DFT results

| crystal | space group | method | net moment [μB/atom] |
|---|---|---|---|
| tetragonal Al4Mn5Ta | P4/mmm, tetragonal | HSE06 | 1.49 |